First-principles data

* clean Si(100)-p(2×2) with buckled dimers, O atom (in Cl2OW; bonded to W, and to Si of the surface) of reacted WOCl4 (split into Cl2OW (on Si) and 2 × Cl (on Si)), coverage 0.85 per nm²: r2SCAN on r2SCAN+rVV10 geometries (remark: other products may be lower) Bader charge of O (ground state) -1.28 e
* gas-phase reaction [ZnEtCl]2 → 2 ZnEtCl: a collision-limit estimate on r2SCAN-D4//PBE0-D3(BJ) (remark: not checked against measurements) log10 of an upper bound on the high-pressure rate constant in s⁻¹ (200 °C) 10.1, log10 of an upper bound on the high-pressure rate constant in s⁻¹ (300 °C) 11.5, log10 of an upper bound on the high-pressure rate constant in s⁻¹ (400 °C) 12.5